Simulation summary

Within r2SCAN, the C interstitial near the SiO2/4H-SiC(11-20) interface (0.7 Å from interface 2 inside 4H-SiC, 1 C + 3 Si bonds in charge state +2, 1 C + 3 Si in charge state -2) (remark: one site in one model; includes a wider rearrangement of the stack; the defect moves or rebonds away from this site; its depth differs with its charge; the same calculation in HSE06 missed its lab check) is found to have a (+1/0) charge transition level above the VBM of 4H-SiC of 0.94 eV.